Calculated properties

crystal; space group; system; theory; remark; result
Nb_2 cluster adsorbed on the α-cristobalite SiO2(101) surface at a coverage of 4.9 single silanols/nm²; -; putative global minimum, unreacted with the surface; GGA-PBEsol; "the same calculation in r2SCAN+rVV10 missed its lab check; rests on an intact structure that is metastable against reacting with the surface; a cluster reacted with the surface in this method"; "binding energy per atom against isolated adatoms (positive if bound) 2.45 eV; energy to detach one atom as an isolated adatom 4.90 eV; energy per atom relative to the bulk metal 4.21 eV"
reaction Ru(cymene)(chd)* → Ru(cymene)* + chd* on Ru(0001) precovered with 7.5 O per nm²; -; 1.59 nm² cell, chd: 1,3-cyclohexadiene, cymene: p-cymene; harmonic transition-state theory on r2SCAN+rVV10//rev-vdW-DF2; "the same calculation in rev-vdW-DF2 missed its lab check on clean surfaces' barriers; includes a transfer of charge that depends on the cell, and is probably overstated; the path may rise further; only an estimate, as no saddle converged; may be too fast, as any rise to the separated fragments isn't counted"; "log10 of the forward rate constant in s⁻¹ (200 °C) 2.7; log10 of the forward rate constant in s⁻¹ (300 °C) 4.4; log10 of the forward rate constant in s⁻¹ (400 °C) 5.6"
gaseous ReF4; -; name: rhenium tetrafluoride; binary-encounter-Bethe (BEB) theory on G0W0 levels//ωB97X-D3(BJ); not checked against measurements; "total electron-impact ionization cross section at 100 eV 9.33 Å²; total electron-impact ionization cross section at 200 eV 8.50 Å²; total electron-impact ionization cross section at 500 eV 5.60 Å²; total electron-impact ionization cross section at 1000 eV 3.56 Å²"
clean a-Al2O3 slab; -; "C atom (bonded to 3 H and In; one of 2 alike) of intact adsorbed InMe3, adsorbate coverage of 0.90 per nm²"; HSE06 ΔSCF on r2SCAN+rVV10 geometries; "not checked against measurements; one small patch, and a learned potential made the glass; partly dissociated, with a bond stretched by over 18%; at best metastable, as a reacted form is lower"; core-level C 1s binding-energy shift (relative to C bonded to 3 H and In in gaseous InMe3) 0.24 eV
Rh-substituting Zn at the [001] symmetric tilt Σ5 (310) grain boundary in CsCl-type RhAl; -; A = 0.84 nm² per solute; r²SCAN; not checked against measurements; segregation energy from a substitutional site in bulk RhAl (negative if bound) (most stable site) -1.63 eV
amorphous InGaZnO4 slab bearing 6.9 OH per square nanometer of surface; -; band of the O-H stretch of OH bonded to Ga (one mode per cell) at the reacting site after the step O-SiH2(NHtBu)* + H2O → O-SiH2(OH)* + tBuNH2 (earlier: SiH2(NHtBu)2 binds at O-H and loses NHtBu as tBuNH2), cell area 1.2 nm²; r2SCAN+rVV10; "one small patch, and a learned potential made the glass; the product may have lower forms"; "mean length of the stretching bonds 0.963 Å; Cartesian force constant between the bond's two atoms (along the bond) 49.8 eV/Å²"
CaF2; Fm-3m, no. 225; oxygen-for-fluorine substitution neighboring an oxygen-for-fluorine substitution (O_{F}–O_{F}), minimum-energy configuration at every charge state; DD-r2SCAN; "the supercell may bias an open shell's anisotropy; not checked against measurements"; "slope of the formation energy with tensile biaxial strain in the (001) plane (charge +2, Fermi level at the valence band top, minimum over orientations) -131 meV/%; slope of the formation energy with tensile biaxial strain in the (001) plane (charge +2, Fermi level at the valence band top, maximum over orientations) -128 meV/%; slope of the formation energy with tensile strain under uniaxial stress along [110] (charge +2, Fermi level at the valence band top, minimum over orientations) -84 meV/%; slope of the formation energy with tensile strain under uniaxial stress along [110] (charge +2, Fermi level at the valence band top, maximum over orientations) 11 meV/%"
bilayer of α-In2Se3-type Ga2Te3 (fourfold side down) in AbBcA CaAbC stacking; -; stacking notation starts at the bottom, capitals mark anions; rev-vdW-DF2 with spin-orbit coupling; "not checked against measurements; rough, as the gap is nearly or fully closed; a layer's own planes slip at some shifts, so it may keep its form only by symmetry"; "valence band maximum relative to the vacuum above (at Γ) -5.160 eV; share of the valence band maximum on layer 1 from the bottom 2 %; share of the valence band maximum on layer 2 from the bottom 98 %; conduction band minimum relative to the vacuum above (at M) -5.271 eV; share of the conduction band minimum on layer 1 from the bottom 72 %; share of the conduction band minimum on layer 2 from the bottom 28 %"
GaN; -; aluminum-for-gallium substitution neighboring a lithium-for-gallium substitution (Al_{Ga}–Li_{Ga}), charge -1, spin 1/2, about C1 symmetry, nucleus: Ga with 4 N at 1.93 to 1.96 Å, 1.94 Å from the atom with the most spin, the higher in isotropic coupling's size of 2 such; PBEsol on HSE06 geometries; -; "quadrupole coupling eQVzz/h of ⁶⁹Ga 13.8 MHz; net spin on the atom (in its Voronoi cell) -0.002 electrons"
GaP; F-43m, no. 216; substitutional Si on the P site at the P core of a Lomer dislocation, Burgers vector 1/2⟨110⟩, line along ⟨110⟩, glide plane (001), core structure: 5/7 ring, one defect per 15.4 Å of line; r²SCAN; "this method missed its lab check in Si; includes the potential of a charged line, which depends on the cell; the crystal between the cell's cores is strongly sheared"; binding energy to the dislocation (positive if they attract, charge -1) 0.98 eV
amorphous InGaO_x (In/Ga = 1/2); -; "O atom (bonded to 3 Ga; 2.79 Å from the defect) at an O vacancy (charge 0; the missing O was bonded to 3 Ga; nearest metals Ga at 1.6 Å, Ga at 1.7 Å, Ga at 2.3 Å, Ga at 2.9 Å and Ga at 3.1 Å)"; r²SCAN; "not checked against measurements; a learned potential made the glass; with the core hole its sign may differ"; "initial-state O 1s binding-energy shift (relative to its element's mean in the defect-free film) 0.27 eV; initial-state O 1s binding-energy shift (relative to the same atom without the defect) -0.05 eV"
bare tetragonal SrTiO3(001), TiO2-ended; -; ordered monolayer of the carboxylic acid C13H26O2 (R-COOH → RCOO* + H*, R = dodecyl, H* on a surface anion); r2SCAN+rVV10 on rev-vdW-DF2 geometries; this kind of calculation missed its lab check; packing density with the lowest energy per molecule (out of 3.3 and 4.95) 3.30 molecules/nm²
AlN(0001) surface with spectator H adatoms away from the reaction site; -; reaction GaCl(g) + NH2* → NH(GaHCl)* (insertion in a surface bond) at a surface Al atom, three out of four top-layer atoms carry H, as does an Al next to the site, 1.00 nm² simulation cell; HSE06-D3(BJ)//r2SCAN+rVV10; "not checked against measurements; a lower path may exist; other bonds change too; the surface rearranged as it relaxed"; reverse barrier 2.12 eV
non-crystalline Si3N4 with surface concentrations [NH2] = 4.3 nm⁻² and [NH] = 4.3 nm⁻²; -; etch step (*N)3Si(NH2) + HF(g) → (*N)2SiF(NH2) + *NH (HF breaking the Si-N back bond), surface Si with pre-reaction bonds to N of 1.73, 1.73, 1.79 and 1.79 Å, of which the 1.79 Å one breaks, lateral cell area 1.16 nm²; transition-state theory on r2SCAN+rVV10; "this method missed its lab check on barriers; a higher saddle may lie on the way; its edge-sharing tetrahedra may be unusually reactive; one patch of a glass that a learned potential made; one site of one small amorphous model; the surface is metastable, as it has a lower form"; "log10 of the rate constant of crossing the barrier in s⁻¹ (from the adsorbed state, 25 °C) -3.5; log10 of the rate constant of crossing the barrier in s⁻¹ (from the adsorbed state, 250 °C) 3.1; log10 of the rate constant of crossing the barrier in s⁻¹ (from the adsorbed state, 600 °C) 6.6"
conversion of adsorbed Ir(acac)3 into adsorbed Ir(acac)2 plus adsorbed acac on Ir(211) covered beforehand with 5.5 NH per nm²; -; 1.82 nm² cell, acac: acetylacetonate; harmonic transition-state theory on rev-vdW-DF2; "this method missed its lab check on clean surfaces' barriers; the layer rearranges into a higher form than its reference, and a lower one may exist; the search may have missed a lower arrangement of the layer; DFT didn't follow the whole path; may be too fast, as any rise to the separated fragments isn't counted"; "log10 of the forward rate constant in s⁻¹ (200 °C) -6.5; log10 of the forward rate constant in s⁻¹ (300 °C) -2.8; log10 of the forward rate constant in s⁻¹ (400 °C) -0.3; log10 of the reaction probability per collision from the gas (300 °C, if the layer doesn't block it) -13.2"
amorphous mixed oxide of indium, gallium and zinc in the atomic proportions 1:1:2; -; "Zn atom (neighbours O at 1.94, 1.97 and 2.06 Å; H at 1.85 Å; nearest metal In at 2.97 Å; 1.85 Å from the defect) at an O vacancy holding one H (charge -1; as H on metal; the missing O was bonded to 2 In and 2 Zn; nearest metals Zn at 1.7 Å, Zn at 2.0 Å, In at 2.1 Å, In at 2.1 Å and In at 3.1 Å)"; HSE06 on r2SCAN geometries; "such values missed their lab check; a learned potential made the glass; it may ionize in a larger cell; metals trap two of the electrons, and in HSE06 such forms are almost never as stable as charge +1"; "quadrupole coupling C_Q of ⁶⁷Zn -28.0 MHz; field-gradient asymmetry η 0.63"
otherwise adsorbate-free GaSb(110) surface; -; "reaction C(CH3)3* → H* + CH2C(CH3)2(g) (β-hydride elimination; the group's β H atom goes to a surface Sb atom that is bonded to its site) at two bonded surface atoms (Ga-C(CH3)3 and bare Sb), 1.58 nm² surface cell"; HSE06-D3(BJ)//r2SCAN+rVV10; "not checked against measurements; its electronic state is in doubt"; "reaction energy (to the separated products) 1.35 eV; reaction energy (to the adsorbed products, before desorption) 1.19 eV"
interstitial H at the C54-TiSi2(001)/N-terminated TiN(111) coincidence interface; -; solute density one per 1.38 nm², 7:19 coincidence cell, 4.2° rotation, TiN strained by -3.1% and -3.6%, cell setting with a shortest and c longest; RPBE; "the same calculation in r2SCAN missed its lab check; an idealized interface, with no sites tried inside the TiN; the fracture surfaces are metastable; the host has moments that may be an artifact; the conductor would break within itself first"; Rice-Wang change in the work of separation per solute atom (negative if embrittling) (solute on the TiN fracture surface) -1.55 eV
Ia-3 In2O3 containing 1.9×10²¹ Se atoms/cm³ in place of 4.17% of the O atoms; -; periodic neutral impurities, r2SCAN lattice of the undoped host, spin-orbit coupling neglected; LAK on r2SCAN geometries; "the same calculation in HSE06 missed its lab check; other states lie between the host-like edges"; theoretical change in the band gap on doping (between the host-like band edges) 0.245 eV
NbOI2-type TiOBr2 monolayer; -; with the ferroelectric distortion removed, ferroelectric-phase lattice kept; LDA; not checked against measurements; energy relative to the polar form 63.90 meV per 8-atom cell
gaseous Ta(NtBu)(NMe2)3; -; name: (tert-butylimido)tris(dimethylamido)tantalum; binary-encounter-Bethe (BEB) theory on G0W0 levels//ωB97X-D3(BJ); not checked against measurements; "peak total electron-impact ionization cross section 46.8 Å²; electron energy at the peak of the ionization cross section 72 eV"
Ga_ad on free-standing ML 2H-WS2; -; -; HSE06; "a carrier spreads over the cell; such sites, shapes and spins missed their lab check"; "net spin moment (charge 0) 1 μB; distance from the Ga atom to its nearest neighbour, S (charge 0) 2.71 Å; height of the Ga atom above the sheet's outer atomic plane (charge 0) 1.96 Å; Bader charge of the Ga atom (charge 0) 0.71 e"
amorphous In-Zn oxide (In:Zn = 1:5); -; "O atom (neighbours Zn at 1.90 Å (which has 4 O), Zn at 1.93 Å (4 O), Zn at 1.97 Å (3 O), In at 2.22 Å (6 O); 3.11 Å from the defect) at interstitial H (charge -1; as H on metal; nearest metals Zn at 1.6 Å, In at 1.9 Å, Zn at 2.2 Å, Zn at 3.1 Å and In at 3.2 Å)"; HSE06 on r2SCAN geometries; "such values missed their lab check; a learned potential made the glass; usually not the lowest form at this charge; includes a lasting rearrangement of the glass"; "quadrupole coupling C_Q of ¹⁷O -2.13 MHz; field-gradient asymmetry η 0.72"
Ga7AlAs8; F-43m; Rh on Ga's site, an ordered alloy, on the 4a site with 4 As neighbours at a mean 2.46 Å; r²SCAN; -; "distance from the Rh atom to its nearest neighbour, As (charge -1) 2.36 Å; displacement of the Rh atom from the lattice site (charge -1) 0.08 Å; distance from the Rh atom to its nearest neighbour, As (charge -2) 2.40 Å; displacement of the Rh atom from the lattice site (charge -2) 0.10 Å"